Hf4B3C (#221) by r2SCAN (remark: doubtful) => mixing enthalpy with respect to Fm-3m HfC and Fm-3m HfB 28.24 meV per atom